Calculated properties

r2SCAN run on VWC2 (Pmm2) finished: lowest optical phonon at the zone centre (negative if imaginary) = 206.7 cm⁻¹
PBEsol run on Ba2OTe (P4/nmm), on the lattice of Sr2OTe finished: lowest optical phonon at the zone centre (negative if imaginary) = 32.32 cm⁻¹
EAM (force field) run on Pt2Ta5 (I4/mmm) (remark: doubtful: it relaxed to a cell whose proportions differ from the given one's by over 8%) finished: lowest optical phonon at the zone centre (negative if imaginary) = 58.32 cm⁻¹
HSE06 run on NiSi (P4/nmm) finished: lowest optical phonon at the zone centre (negative if imaginary) = 195.3 cm⁻¹
Stillinger-Weber (force field) run on Cd2Zn4S3Se3 (P3m1), +1% biaxial strain in the (10-10) plane, other dimensions held finished: lowest optical phonon at the zone centre (negative if imaginary) = 41.01 cm⁻¹
r2SCAN run on Mg2Cd2STe3 (Cm), at 1.5 GPa finished: lowest optical phonon at the zone centre (negative if imaginary) = 31.52 cm⁻¹, mean electronic relative permittivity = 5.774, long-wavelength refractive index (mean over directions) = 2.403
optB88-vdW run on Cu2Mg2La (I4/mmm) finished: lowest optical phonon at the zone centre (negative if imaginary) = 112.3 cm⁻¹
r2SCAN run on AuCaAs (P-6m2), +1.5% uniaxial strain along [1-100] finished: lowest optical phonon at the zone centre (negative if imaginary) = 31.03 cm⁻¹